1. InGaPAs (space group R3m), -1% biaxial strain in the (0001) plane: PET-OMat-S (machine-learned potential) frequency of the lowest Γ-point optical mode (negative values denote imaginary frequencies) 53.53 cm⁻¹